When the CH3CCH adsorbate on the Co/Si-terminated CoSi2(110) facet is calculated with rev-vdW-DF2 (remark: this method missed its lab check), the adsorption energy (negative if bound) is -2.52 eV and the formation energy (against CH4(g) and H2(g)) is 2.31 eV.
We ran harmonic transition-state theory on rev-vdW-DF2 on the elementary step SiI2* + * → SiI* + I* on NiSi2(111) with Si termination (remark: this method missed its lab check on barriers; no saddle, as the path falls straight to the products; a reactant or product has no intact minimum) and found that its log10 of the backward rate constant in s⁻¹ (300 °C, per site at unit coverages) is 9.7.
When a Ga atom (bonded to 4 O; 3.17 Å from the defect) at an O vacancy (charge +2; the missing O was bonded to 1 Ga and 2 Zn; nearest metals Ga at 1.8 Å, Zn at 2.1 Å, Zn at 2.2 Å, Ga at 3.2 Å and Zn at 3.5 Å) in amorphous GaZnO_x (Ga/Zn = 1/1) is calculated with r2SCAN (remark: not checked against measurements; a learned potential made the glass; without the cell's charged background, about 0.2 eV higher per unit of positive charge; with the core hole its sign may differ), the initial-state Ga 1s binding-energy shift (relative to its element's mean in the defect-free film) is 0.51 eV and the initial-state Ga 1s binding-energy shift (relative to the same atom without the defect) is 0.37 eV.
We ran scalar-relativistic LDA on the neon–rhenium neutral-atom pair in isolation (lowest-lying state found, measured from the free-atom dissociation limit) (remark: not checked against measurements) and found that its interaction energy (0.25 Å apart) is 7157.7 eV, its interaction energy (0.3 Å apart) is 4587.8 eV, its interaction energy (0.35 Å apart) is 3047.4 eV, its interaction energy (0.4 Å apart) is 2107.2 eV, its interaction energy (0.45 Å apart) is 1502.8 eV and its interaction energy (0.5 Å apart) is 1091.8 eV.
We ran harmonic transition-state theory on rev-vdW-DF2 on C2H2* + O* → CHC* + OH* on Co(0001) (remark: this method missed its lab check on barriers) and found that its log10 of the forward rate constant in s⁻¹ (200 °C, per site at unit coverages) is -0.9, its log10 of the forward rate constant in s⁻¹ (300 °C, per site at unit coverages) is 1.6, its log10 of the forward rate constant in s⁻¹ (400 °C, per site at unit coverages) is 3.4 and its log10 of the backward rate constant in s⁻¹ (300 °C, per site at unit coverages) is 6.1.
When substitutional Mg on the Al sublattice at an anti-phase boundary on (112) in Ru-Al compound RuAl (Pm-3m) (displacement vector 1/2[11-1], after lateral displacement from the ideal structure) is calculated with r2SCAN (remark: not checked against measurements), the segregation energy (on the site nearest the fault plane, negative if bound) is -0.596 eV.
We ran LDA on rutile-structured TiO2 ((111) film clamped to the lattice of SnO2, space group Cc, the ideal rutile cell's axes a ≤ b) (remark: not checked against measurements) and found that its lattice constant a is 4.716 Å, its lattice constant b is 4.716 Å, its lattice constant c is 2.926 Å, its volume per formula unit is 32.42 Å³ and its largest deviation of a cell angle from 90° is 3.5 degrees.
When gaseous SnH2(C2H4) (name: (ethylene)dihydridotin) is calculated with B2GP-PLYP-D3(BJ)//ωB97X-D3(BJ) (remark: not checked against measurements), the vertical ionization energy is 8.16 eV, the adiabatic ionization energy is 7.71 eV, the adiabatic electron affinity (the anion is in loosely held pieces) is 0.67 eV and the anion vertical detachment energy (the anion is in loosely held pieces) is 1.21 eV.
We ran optB88-vdW//rev-vdW-DF2 on Al(MeCp)I adsorbed on Al/Sc-terminated Al3Sc(111) (remark: the same calculation in rev-vdW-DF2 missed its lab check; an adsorbate has partly split) and found that its formation energy (against Al(s), CH4(g), HI(g) and H2(g)) is 3.48 eV.
When an In atom (bonded to 6 O at 2.09 to 2.31 Å) in amorphous phase of In-Ga-Zn-O with 2:1:2 cation stoichiometry (non-defective cell, melt-quench realization 1) is calculated with r²SCAN with semicore states (remark: such values missed their lab check, which had only other elements; a learned potential made the glass), the quadrupole coupling C_Q of ¹¹⁵In is 181 MHz.
We ran r²SCAN-D4//ωB97X-D3(BJ) on the gas-phase dissociative ionization e⁻ + C3H8 → nPr⁺ (rearranged) + H + 2 e⁻ (parent molecule: propane) and found that its thermochemical threshold energy at 0 K is 11.31 eV.
When a surface Mo atom (bonded to H and 10 Mo, and to C and Co of the adsorbate; 0.1 Å above the adsorbate-free surface's top heavy atom) beside intact adsorbed CoCp2 on bare Mo(110) slab (adsorption density 0.89 nm⁻²) is calculated with RPBE ΔSCF on r²SCAN+rVV10 geometries (remark: its lab check passed, but had no case like this; partly dissociated, with a bond stretched by over 18%), the core-level Mo 3d5/2 binding energy (from the Fermi level, calibrated to one measured line) is 227.83 eV and the core-level Mo 3d5/2 binding-energy shift (relative to the substrate's own line) is -0.07 eV.